Formula, Space group, Method, Energy relative to the I-42m order [meV/atom]
Cu2ZnGeTe4, Ama2, PBEsol, 1.591